Calculated properties

At the r²SCAN+rVV10 level, LuSbPo3 (Pnma) shows a ρ of 8.38 g/cm3, a formation energy with respect to competing phases of 44 meV atom⁻¹ and a cohesive energy Ec of 3.52 eV/atom.
At the r²SCAN+rVV10 level, Ba₂AuP (P2₁/m) shows a ρ of 6.51 g/cm3, a formation energy with respect to competing phases of 57 meV atom⁻¹ and a cohesive energy Ec of 3.99 eV/atom.
At the r²SCAN+rVV10 level, Rb₂ThSe₃ (C2/m) shows a ρ of 5.16 g/cm3, a formation energy with respect to competing phases of -88 meV atom⁻¹ and a cohesive energy Ec of 4.51 eV/atom.
At the r²SCAN+rVV10 level, In3SbTe2 (Immm) shows a ρ of 6.92 g/cm3, a formation energy with respect to competing phases of 43 meV atom⁻¹, a cohesive energy Ec of 2.94 eV/atom and a density of states at the Fermi level of 0.27 per eV per atom.
At the PBEsol level, Ta₄NiC₄ (I4/m) shows a ρ of 13.05 g/cm3, a formation energy with respect to competing phases of 162 meV atom⁻¹ and a density of states at the Fermi level of 0.31 per eV per atom.
According to r2SCAN, Be₇C₂N₂ (P4̄m2) has a ρ of 2.56 g/cm3, a formation energy with respect to competing phases of 89 meV atom⁻¹ and a cohesive energy Ec of 5.29 eV/atom.
At the r2SCAN level, Ca₂PbGe₂SiO₉ (P1̄) shows a ρ of 4.83 g/cm3, a formation energy with respect to competing phases of 8 meV atom⁻¹ and a cohesive energy Ec of 5.45 eV/atom.
According to r²SCAN+U, Ag₂BiNi₂V₃O₁₂ (I4₁/acd) has a ρ of 6.06 g/cm3 and a formation energy with respect to competing phases of 22 meV atom⁻¹.
According to r2SCAN, pentavanadium trisilicide (V₅Si₃) (I4/mcm) has a ρ of 5.48 g/cm3, a formation energy with respect to competing phases of -74 meV atom⁻¹, a cohesive energy Ec of 5.28 eV/atom and a density of states at the Fermi level of 0.58 per eV per atom. Experimentally, it has a density of 5.32 g/cm³ (tetragonal, calculated from X-ray cell).
At the r²SCAN+rVV10 level, Ca₂Y₃Te₄F₂ (P3̄m1) shows a ρ of 5.35 g/cm3, a formation energy with respect to competing phases of 86 meV atom⁻¹, a cohesive energy Ec of 4.95 eV/atom and a density of states at the Fermi level of 0.36 per eV per atom.
At the r2SCAN level, WSi₁₂As₆ (R3̄) shows a ρ of 3.89 g/cm3, a formation energy with respect to competing phases of 397 meV atom⁻¹ and a cohesive energy Ec of 4.00 eV/atom.
According to r²SCAN+U, delafossite copper scandium oxide (R3̄m) has a ρ of 4.57 g/cm3 and a formation energy with respect to competing phases of 3 meV atom⁻¹.
According to r2SCAN, Ti2Ni2Sn (P4/mbm) has a ρ of 7.48 g/cm3, a cohesive energy Ec of 4.85 eV/atom and a density of states at the Fermi level of 0.539 per eV per atom.
At the r2SCAN level, ZnWMoO6 (P42nm) shows a ρ of 7.46 g/cm3, a formation energy with respect to competing phases of 82 meV atom⁻¹ and a cohesive energy Ec of 5.62 eV/atom.
At the r²SCAN+D4 level, B₂OS₂ (P3̄m1) shows a ρ of 2.61 g/cm3 and a formation energy with respect to competing phases of 31 meV atom⁻¹.
At the r2SCAN level, Sc2GaAl5 (I4/mmm) shows a ρ of 3.61 g/cm3, a formation energy with respect to competing phases of 1 meV atom⁻¹, a cohesive energy Ec of 4.09 eV/atom and a density of states at the Fermi level of 0.29 per eV per atom.
According to PBEsol, Tb₅YN₄ (P3̄m1) has a ρ of 8.61 g/cm3, a formation energy with respect to competing phases of 35 meV atom⁻¹ and a density of states at the Fermi level of 0.45 per eV per atom.
At the r²SCAN+rVV10 level, YBe2(BO3)2(OH) (C2) shows a ρ of 3.12 g/cm3, a formation energy with respect to competing phases of 52 meV atom⁻¹ and a cohesive energy Ec of 6.46 eV/atom.
According to r2SCAN, Al3Zr10N16 (R-3m) has a ρ of 5.62 g/cm3, a formation energy with respect to competing phases of 147 meV atom⁻¹, a cohesive energy Ec of 6.61 eV/atom and a density of states at the Fermi level of 0.12 per eV per atom.
According to r2SCAN, yuanjiangite (AuSn) has a ρ of 11.39 g/cm3, a formation energy with respect to competing phases of -33 meV atom⁻¹, a cohesive energy Ec of 3.47 eV/atom and a density of states at the Fermi level of 0.32 per eV per atom. Measurements on it find a density of 11700 kg/m³ (δ).
At the r2SCAN level, Fe₈Co₃Ni (P3̄m1) shows a ρ of 8.24 g/cm3, a formation energy with respect to competing phases of 56 meV atom⁻¹, a cohesive energy Ec of 4.77 eV/atom and a density of states at the Fermi level of 0.50 per eV per atom.
At the r2SCAN level, TeSe (P1) shows a ρ of 5.33 g/cm3, a formation energy with respect to competing phases of 1 meV atom⁻¹ and a cohesive energy Ec of 2.41 eV/atom.
At the r²SCAN+rVV10 level, CaCo₄Sn₂Sb₁₀ (P1) shows a ρ of 7.69 g/cm3, a formation energy with respect to competing phases of -1 meV atom⁻¹ and a cohesive energy Ec of 3.59 eV/atom.
At the r2SCAN level, B2AsP (Pna21) shows a ρ of 4.19 g/cm3, a formation energy with respect to competing phases of 30 meV atom⁻¹ and a cohesive energy Ec of 4.92 eV/atom.
At the r²SCAN+U level, CrPO4 (Cmmm) shows a ρ of 4.76 g/cm3 and a formation energy with respect to competing phases of 294 meV atom⁻¹.
At the optB86b-vdW level, Ag₂Bi₄WO₁₀ (Pc) shows a ρ of 9.13 g/cm3 and a formation energy with respect to competing phases of 17 meV atom⁻¹.
At the r2SCAN level, Rh₂Ir (Immm) shows a ρ of 15.89 g/cm3, a formation energy with respect to competing phases of -2 meV atom⁻¹, a cohesive energy Ec of 6.00 eV/atom and a density of states at the Fermi level of 1.04 per eV per atom.
At the r²SCAN+U level, dinickel trioxide (Ni₂O₃) (C2/m) shows a ρ of 5.54 g/cm3. Experimentally, Ni2O3 (phase not stated) has a density of 4.83 g/cm³.
At the r2SCAN level, TiMo₂Si₆ (Fmmm) shows a ρ of 5.55 g/cm3, a formation energy with respect to competing phases of 69 meV atom⁻¹, a cohesive energy Ec of 5.31 eV/atom and a density of states at the Fermi level of 0.32 per eV per atom.
According to r²SCAN+rVV10, ordered W₀.₇₅Mo₀.₂₅BSe₂.₇₅S₀.₂₅ (P3̄m1) has a ρ of 6.99 g/cm3, a formation energy with respect to competing phases of 20 meV atom⁻¹ and a cohesive energy Ec of 4.95 eV/atom.
According to r2SCAN, LuHf₂Be₂Ge₂ (Immm) has a ρ of 9.93 g/cm3, a formation energy with respect to competing phases of 41 meV atom⁻¹, a cohesive energy Ec of 5.26 eV/atom and a density of states at the Fermi level of 0.44 per eV per atom.
At the r²SCAN+U level, cuprous chromite (CuCrO₂) (R3̄m) shows a ρ of 5.60 g/cm3 and a formation energy with respect to competing phases of -59 meV atom⁻¹.